Calculated properties

Formula  Space group  Theory  Bulk elastic modulus [GPa]
LiHfGe (lithium hafnium germanide)  I4/mmm  r²SCAN  83
Cu$_3$Te$_2$Se  Imm2  r2SCAN+rVV10  69
CrPd$_5$As (chromium palladium arsenide)  P4/mmm  r²SCAN  160
Sr$_7$Al$_{12}$HfO$_{24}$Se$_2$  Cm  r²SCAN  73
Ba$_2$Zr$_6$BCl$_{17}$  I4/m  r2SCAN+rVV10  25
ScCoGe$_2$ (scandium cobalt germanide)  Pbam  r²SCAN  116
Ga$_7$Sn$_8$OsF$_{40}$ (gallium tin osmium fluoride)  P$\bar{1}$  r²SCAN  26
ScPd6Ga  Cmmm  r²SCAN  163